DFT results

Within ωB97X-D3(BJ), the saddle point for the gas-phase RhCl(PF3)2 + SiHCl3 → Rh(SiCl3)(PF3)2 + HCl silylation reaction (singlet path, step 1 of 2) is found to have a Rh-Cl distance (bond that the reaction breaks) of 2.31 Å, a Rh-Cl Mayer bond order (bond that the reaction breaks) of 0.79, a H-Si distance (bond that the reaction breaks) of 2.04 Å, a H-Si Mayer bond order (bond that the reaction breaks) of 0.25, a Rh-Si distance (bond that the reaction forms) of 2.30 Å and a Rh-Si Mayer bond order (bond that the reaction forms) of 0.82.
the gas-phase complex formed between RhCl(PF3)2 and (CH3)2NNH2 before protolysis releases HCl and leaves Rh(CH3N(CH3)NH)(PF3)2 (singlet) was studied in ωB97X-D3(BJ), where its Rh-Cl distance (bond that the reaction breaks) equals 2.33 Å, its Rh-Cl Mayer bond order (bond that the reaction breaks) equals 0.74, its H-N distance (bond that the reaction breaks) equals 1.03 Å, its H-N Mayer bond order (bond that the reaction breaks) equals 0.92, its Rh-N distance (bond that the reaction forms) equals 2.14 Å and its Rh-N Mayer bond order (bond that the reaction forms) equals 0.44.